First-principles data

We ran HSE06 on r2SCAN geometries on an O atom (bonded to 1 In, 2 Ga and 1 Zn at 1.88 to 2.22 Å) in amorphous In-Ga-Zn oxide (In:Ga:Zn = 2:3:1) (defect-free, quenched sample 3) (remark: such values missed their lab check; a learned potential made the glass) and found that its quadrupole coupling C_Q of ¹⁷O is -2.13 MHz. When a B atom (in BH2; bonded to 2 H, and to 3 Cu of the surface) of the adsorbed product of the step BH3 → BH2* + H* on uncovered (111) face of copper (coverage 1.14 per nm²) is calculated with r2SCAN on r2SCAN+rVV10 geometries (remark: the product may have lower forms), the Bader charge of B (ground state) is 0.91 e, the Bader charge of B (with the core hole, counting its charge) is -0.57 e and the adsorbate's gain of Bader electrons with the core hole (which overstates the charge transfer) is 1.33.